{"formula": "tetragonal AlFeMn2", "sg": "P4mm, #99", "xc": "r2SCAN meta-GGA", "shortest Fe–Al bond length [Å]": 2.61, "shortest Mn–Al bond length [Å]": 2.63, "shortest Mn–Fe bond length [Å]": 2.67}
{"formula": "orthorhombic InRu2Y2", "sg": "Immm, #71", "xc": "r2SCAN meta-GGA", "first-neighbor distance r(Ru–Ru) [Å]": 2.42, "shortest Ru–In bond length [Å]": 2.78, "shortest Y–Ru bond length [Å]": 2.96}
{"formula": "monoclinic HfCuCsTe2Se", "sg": "P21/m, #11", "xc": "r²SCAN+rVV10", "shortest Cu–Te bond length [Å]": 2.61, "shortest Hf–Se bond length [Å]": 2.72, "shortest Cs–Se bond length [Å]": 3.55}
{"formula": "tetragonal InPr2Ge2", "sg": "P4/mbm, #127", "xc": "r2SCAN meta-GGA", "first-neighbor distance r(Ge–Ge) [Å]": 2.51, "shortest In–Ge bond length [Å]": 3.05, "shortest Pr–Ge bond length [Å]": 3.09}